First-principles data

r2SCAN+rVV10 predicts that R-3m PdCoO2(01-15) on R-3m MgCN2(11-20) has a shortest nearest-neighbor distance across the interface of 2.07 angstrom and an interface dipole Δ of 0.66 eV.

r2SCAN+rVV10 gives Zn(0001) on a Si₃Ge(210) [diamond structure (310)] substrate a shortest nearest-neighbor distance across the interface of 2.42 angstrom and an interface dipole Δ of -0.91 eV.

r2SCAN+rVV10 gives I4/mmm WSi2(001) on Pbca PdSe2(001) a shortest nearest-neighbor distance across the interface of 2.27 angstrom and an interface dipole Δ of -0.15 eV.

r2SCAN+rVV10 gives TiGa₃(101) on a Sr₄P₂O(001) substrate a shortest nearest-neighbor distance across the interface of 2.31 angstrom and an interface dipole Δ of 2.17 eV.

r2SCAN+rVV10 gives TiAl₃(101) on a Bi₂Se₃(0001) substrate a shortest nearest-neighbor distance across the interface of 2.34 angstrom and an interface dipole Δ of -0.75 eV.

r2SCAN+rVV10 predicts that R32 Ni3Se2(10-11) on C2/m Al2O3(100) has a shortest nearest-neighbor distance across the interface of 3.06 angstrom and an interface dipole Δ of 0.04 eV.

r2SCAN+rVV10 gives HfB₂(10-11) on a TaRuSb(110) substrate a shortest nearest-neighbor distance across the interface of 2.28 angstrom and an interface dipole Δ of 0.08 eV.

r2SCAN+rVV10 gives Ti₂AlN(0001) on a GaAsO₄(01-12) substrate a shortest nearest-neighbor distance across the interface of 1.97 angstrom.

r2SCAN+rVV10 predicts that P213 CoSi(111) on I41/a BaAu2O4(100) has a shortest nearest-neighbor distance across the interface of 1.62 angstrom and an interface dipole Δ of -0.80 eV.

r2SCAN+rVV10 gives P63/mmc Ti2GaC(0001) on Fd-3m ZnGa2O4(111) a shortest nearest-neighbor distance across the interface of 2.06 angstrom and an interface dipole Δ of 2.84 eV.

r2SCAN+rVV10 gives P63/mmc Ti2AlN(10-10) on Pnma GeS(100) a shortest nearest-neighbor distance across the interface of 2.23 angstrom and an interface dipole Δ of 0.13 eV.

r2SCAN+rVV10 gives SrPd₂(110) on a GaAs(110) substrate a shortest nearest-neighbor distance across the interface of 2.40 angstrom and an interface dipole Δ of -0.82 eV.

r2SCAN+rVV10 gives I4/mmm Hf3Te2(001) on P42/mcm AgTaF6(001) a shortest nearest-neighbor distance across the interface of 2.80 angstrom and an interface dipole Δ of -1.07 eV.

r2SCAN+rVV10 gives Nb₄AlC₃(0001) on a BaH₂(100) substrate a shortest nearest-neighbor distance across the interface of 1.91 angstrom and an interface dipole Δ of 2.09 eV.

r2SCAN+rVV10 predicts that Nb₃Au(110) on a TiPtGe(110) substrate has a shortest nearest-neighbor distance across the interface of 2.63 angstrom and an interface dipole Δ of 0.00 eV.

r2SCAN+rVV10 gives IrO₂(100) on a MoO₃(100) substrate a shortest nearest-neighbor distance across the interface of 1.84 angstrom and an interface dipole Δ of -0.82 eV.

r2SCAN+rVV10 predicts that Ru(0001) on a cubic ZrO₂(111) substrate has a shortest nearest-neighbor distance across the interface of 2.17 angstrom and an interface dipole Δ of 0.82 eV.

r2SCAN+rVV10 gives I4/mmm Y2BiO2(001) on Fm-3m MgSe(100) a shortest nearest-neighbor distance across the interface of 3.22 angstrom and an interface dipole Δ of 1.39 eV.

r2SCAN+rVV10 predicts that ThGe(100) on a Lu₂Si₂O₇(010) substrate has a shortest nearest-neighbor distance across the interface of 2.49 angstrom and an interface dipole Δ of 1.91 eV.

r2SCAN+rVV10 gives ScAs(100) on a Mg₂NF(001) substrate a shortest nearest-neighbor distance across the interface of 2.15 angstrom and an interface dipole Δ of 1.03 eV.

r2SCAN+rVV10 gives SrNb₄O₆(001) on a KSnAs(10-10) substrate a shortest nearest-neighbor distance across the interface of 2.40 angstrom and an interface dipole Δ of -0.13 eV.

r2SCAN+rVV10 gives PtSi(101) on an AgAlSe₂(110) substrate a shortest nearest-neighbor distance across the interface of 2.38 angstrom and an interface dipole Δ of -0.01 eV.

r2SCAN+rVV10 predicts that Pt₃Si(10-1) on a Ge(110) substrate has a shortest nearest-neighbor distance across the interface of 2.40 angstrom and an interface dipole Δ of 0.67 eV.

r2SCAN+rVV10 predicts that Pm-3n W(111) on P4/nmm LaOF(101) has a shortest nearest-neighbor distance across the interface of 1.96 angstrom and an interface dipole Δ of 1.88 eV.